Simulation summary

compound & case & theory & remark & result \\
\hline
cyclo[CCHCHCHCHCH]* → cyclo[CCCHCHCHCH]* + H* on the Al-terminated (100) surface of RuAl & - & rev-vdW-DF2 & not checked against measurements & ΔE$_r$ (each adsorbed species calculated separately) 0.32 eV \\
(10$\bar{1}$0)-oriented AlN functionalized with a single NH$_2$ at every surface Al site and a single H at every surface N site & reaction N-AlMe(OiPr)* + N → N-AlMe(OCMe2)* + NH (hydrogen abstraction by a radical; following N-H* + AlMe2(OiPr) → N-AlMe(OiPr)* + CH4; the grafted Al is bonded to one N and one NH2 of the surface), 0.93 nm² surface cell & HSE06-D3(BJ)//r2SCAN+rVV10 & not checked against measurements & net energy change from isolated reactants to isolated products 0.36 eV; E(adsorbed products before desorption) − E(separated reactants) 0.11 eV; desorption energy E$_{des}$ of the gaseous product 0.25 eV \\
the reaction RhCl(CO)2* → Rh(CO)2* + Cl* on Al/Rh-terminated RhAl(110) & - & optB88-vdW//rev-vdW-DF2 & this method puts whole depositions too far uphill & ΔE$_r$ (each adsorbed species calculated separately) -0.73 eV \\
the reaction CH3CH2OH* → CH3CHOH* + H* on Ru(0001) precovered with 1.3 PhEt per nm² & 1.59 nm² cell, PhEt: ethylbenzene & rev-vdW-DF2 & not checked against measurements & ΔE$_r$ (each adsorbed species calculated separately) -0.14 eV \\